* Sc-Al compound ScAl in No. 221, sulfur trapped by the scandium vacancy: r²SCAN+rVV10 on rescaled r²SCAN geometries (remark: not checked against measurements) log10 of the vacancy-to-host-atom ratio at which half of the sulfur is trapped at 100 °C -9.4, log10 of the vacancy-to-host-atom ratio at which half of the sulfur is trapped at 400 °C -5.8, log10 of the vacancy-to-host-atom ratio at which half of the sulfur is trapped at 800 °C -4.2
* zircon-type ZrSiO4, point defect Mo_Zr: HSE06 (remark: less sure for a partly filled d or f shell; the carriers may be the host's own; a charge may not be stable; the host's gap may be too narrow) (-2/-1) thermodynamic transition level above the valence band edge 6.04 eV, (-2/-1) thermodynamic transition level below the conduction band edge 0.42 eV
* Pt on S's site in free-standing monolayer 1T-SnS2: HSE06 (remark: such sites, shapes and spins missed their lab check) total spin moment, charge state +2 0.0 μB, distance from Pt to the nearest S atom, charge state q = +2 2.34 angstrom, Bader (QTAIM) charge of the Pt atom, q = +2 -0.06 e, total spin moment, charge state +1 1 μB, distance from Pt to the nearest S atom, charge state q = +1 2.39 angstrom, Bader (QTAIM) charge of the Pt atom, q = +1 -0.24 e
* α-quartz SiO2 in P3221, C on O's site next to interstitial Cu, charge +2, spin 1/2, about C1 symmetry, nucleus: O with 2 Si at 1.68 to 1.69 Å and 1 Cu at 1.86 Å, 2.54 Å from the atom with the most spin: HSE06 (remark: may be spin-contaminated) smallest-magnitude principal value of the ¹⁷O hyperfine tensor 14.7 MHz, ¹⁷O principal hyperfine coupling constant (middle by magnitude) 17.2 MHz, ¹⁷O principal hyperfine coupling constant (largest in magnitude) 35.9 MHz, core-polarisation term of the isotropic ¹⁷O HFCC -3.29 MHz
* Ta(CH3)Cl2* on the N-terminated ε-TaN(10-11) surface: r²SCAN+rVV10//rev-vdW-DF2 (remark: the same calculation in rev-vdW-DF2 missed its lab check) formation energy relative to Ta(s), CH4(g), HCl(g) and H2(g) -4.08 eV
* hexagonal La2O3 in No. 164, point defect Ag_La: HSE06 (remark: less sure for a partly filled d or f shell; r2SCAN misplaces the host's 4f levels; a lower state may be missing; the host's gap may be too narrow) (-4/-2) thermodynamic transition level above the valence band edge 4.57 eV, (-4/-2) thermodynamic transition level below the conduction band edge 0.66 eV
* AlN(10-10) surface with each top-layer Al capped by one OH and each top-layer N by one H, band of the bend of OH bonded to Al (mixed with the Al-O stretch of OH bonded to Al; 4 modes per cell) at the reacting site before the step O-H* + MoO2Cl2 → O-MoO2Cl* + HCl, 0.9 nm² cell: r²SCAN+rVV10 (remark: not checked against measurements) IR band intensity per simulation cell (electric field along the surface normal) 31 km/mol
* regular Si-Si bond with added H and F near the interface of SiO2 on Si0.75Ge0.25(001) strained to Si, 1.6 Å into the Si0.75Ge0.25 from interface 1: HSE06 (remark: one site in one model; the passivant doesn't stay bonded at the defect; the defect moves or rebonds away from this site) total spin magnetisation in charge state +2 0.00 μB
* Ru-Ti compound RuTi in No. 221, point defect Zn_Ru, rich limits set by the pure elements or spontaneous vacancies, ignoring other compounds: PBEsol on r²SCAN geometries (remark: not checked against measurements) heat of solution of bulk zinc at the Ru-rich limit 1.34 eV, heat of solution of bulk zinc at the Ti-rich limit -0.17 eV
* bare Cu(111) slab, Cl atom (bonded to C, and to Cu of the surface; one of 2 alike) of intact adsorbed CCl4, coverage 1.14 per nm²: PBEsol ΔSCF on r²SCAN+rVV10 geometries (remark: not checked against measurements; at best metastable, as a reacted form is lower) Cl 2p3/2 binding energy shift relative to Cl bonded to C in gas-phase CCl4 (work function of the adsorbate-free surface added) -2.02 eV
* α-Al2O3 in No. 167, (Ge_Al + Ge_Al) complex, charge -1, spin 1/2, about C1 symmetry, nucleus: O with 3 Al at 1.81 to 1.97 Å and 1 Ge at 1.97 Å, 1.97 Å from the atom with the most spin: HSE06 (remark: this charge is never the stable one) smallest-magnitude principal value of the ¹⁷O hyperfine tensor -93.2 MHz, ¹⁷O principal hyperfine coupling constant (middle by magnitude) -93.5 MHz, ¹⁷O principal hyperfine coupling constant (largest in magnitude) -148 MHz, core-polarisation term of the isotropic ¹⁷O HFCC 13.4 MHz
* bare ruthenium (0001) substrate, band of the torsion of CH3 bonded to three Ru (one mode per cell) at the reacting site after the step OMe* → O* + CH3* (earlier: OMe is adsorbed alone), 1.0 nm² cell: PBEsol (remark: not checked against measurements; the product may have lower forms) IR band intensity per simulation cell (electric field along the surface normal) 0.0 km/mol
* bare Si(100), with buckled dimers (p(2×2)), C atom (bonded to 3 H and N; one of 8 alike) of intact adsorbed Zr(NMe2)4, coverage 0.85 per nm²: PBEsol ΔSCF on r²SCAN+rVV10 geometries (remark: not checked against measurements) C 1s core-level binding-energy shift relative to C bonded to 3 H and N in gaseous Zr(NMe2)4, averaged over 8 such atoms 0.01 eV
* wurtzite GaN in P63mc, Be on Ga's site next to a vacancy of N, charge +1, spin 1/2, about C3v symmetry, nucleus: Ga with 3 N at 1.90 to 1.91 Å, with the most spin, mean of 3 alike: r²SCAN on HSE06 geometries (remark: this charge is never the stable one; the isotropic part lacks core polarization; in a test radical the isotropic part was over 25% off the all-electron value) isotropic hf interaction constant a of ⁶⁹Ga 175 MHz, b(⁶⁹Ga) (axial hf term, A∥ = a + 2b) 35.5 MHz
* Pt2Si in I4/mmm, free-standing 0.92 nm diameter [110] nanowire, 24 atoms per repeat, as Pt16Si8: RPBE on rescaled r²SCAN geometries broadened density of states at the Fermi level (EF in the band gap) 0.120 states/(eV atom)
* Si2N2O in No. 36, (Al_Si + Al_Si) complex, charge -1, spin 1/2, about C1 symmetry: PBEsol on HSE06 geometries spin population summed over all Al atoms 0.00 electrons, spin population summed over all N atoms 0.90 electrons, spin population summed over all O atoms 0.09 electrons, spin population summed over all Si atoms 0.02 electrons